Computed values

formula; case; theory; E_mix (reference: SnGeSe2 and SnPbSe2 sheets of the same type) [meV/atom]
Ge1 Pb1 Se4 Sn2; ultrathin sheet; PET-MAD-S 1.6 (machine-learned potential); 0.246